First-principles data

formula & space group & system & method & remark & result \\
\hline
Pt4AuZn10 & C2/m & neutral Au-on-Pt antisite (site 2 of 2), 45-atom cell & r2SCAN+SOC & - & mean density of states in a window of roughly ±0.4 eV centred on E_F 0.315 states/eV per atom \\
ordered EuAgP0.5As0.5 & P-6m2 & neutral antisite P on the As sublattice, 24-atom cell & PBEsol & doubtful: the average over energy may be far from the value at the Fermi level itself, and can even change the other way & mean density of states in a window of roughly ±0.4 eV centred on E_F 2.374 states/eV per atom \\
Mg3Ga & Pmmn & neutral Mg vacancy (site 1 of 2), 32-atom cell & HSE03 & - & mean density of states in a window of roughly ±0.4 eV centred on E_F 0.315 states/eV per atom \\
ordered NbAs0.125P0.875 & Amm2 & neutral Nb vacancy (site 4 of 6), 32-atom cell & HSE06 & - & mean density of states in a window of roughly ±0.4 eV centred on E_F 0.318 states/eV per atom \\
MgCr6P4 & P-6m2 & neutral P vacancy (9-fold site), 33-atom cell & PBEsol & - & mean density of states in a window of roughly ±0.4 eV centred on E_F 0.999 states/eV per atom; spin polarisation near the Fermi level 5.10 %; cell spin magnetic moment 2.058 μB; highest spin magnetic moment among all atomic sites 0.582 μB \\
CaIrPtSi2 & Cmme & - & MS1 & - & mean density of states in a window of roughly ±0.4 eV centred on E_F 0.351 states/eV per atom \\
Sr3Pd4Sb4 & Immm & neutral Pd vacancy (3-fold site), 33-atom cell & TM & - & mean density of states in a window of roughly ±0.4 eV centred on E_F 0.487 states/eV per atom \\
Fe2NiB2 & P4/mbm & Pt substituting for Ni, 1 in 8 & PBEsol & - & mean density of states in a window of roughly ±0.4 eV centred on E_F 0.794 states/eV per atom; spin polarisation near the Fermi level -17.61 %; cell spin magnetic moment 25.64 μB; highest spin magnetic moment among all atomic sites 1.549 μB \\